Calculated properties

diamond-cubic germanium, substitutional iron dopant, at the measured lattice, charge -2, spin 2, about D2d symmetry, nucleus: Ge with 4 Ge at 2.44 to 2.45 Å, 7.99 Å from the atom with the most spin, mean of 4 alike | hybrid DFT (HSE06) (remark: the isotropic part lacks core polarization) | a_iso(⁷³Ge) -0.74 MHz | anisotropic ⁷³Ge hyperfine coupling constant b (A∥ = a + 2b) -0.03 MHz